Calculated properties

Hf₂Pd₂InSb (001) surface in #122, outermost layer 2 Pd, subsurface Hf₂InSb, from the bulk band edges by DFT-HSE06 -> electron affinity χ 3.70 eV
Ti₂GeN (101̄1) surface in #194, outermost layer a half-occupied layer of N, subsurface Ge by DFT-r2SCAN -> mean of the two principal surface stresses (tension positive) 2.1 N/m